compound, symmetry, system, method, result
Sr3Au2Sn, P4/mmm, "(101) surface, 10.8 Å film", GGA-PBEsol, work function 3.15 eV
tetragonal Ta2Se (tantalum selenide), No. 129, "2D sheet, number of layers: 1", rVV10, cleavage energy Ecl 0.61 J/m^2